Simulation summary

When Pd$_{12}$Al$_3$Cd in Im-3m is calculated with PBEsol (remark: doubtful: the cell and its end members may not have kept one structure), the ΔH$_{mix}$ relative to Pd$_3$Cd (Pm-3m) and Pd$_3$Al (Pm-3m) is 5.587 meV atom⁻¹.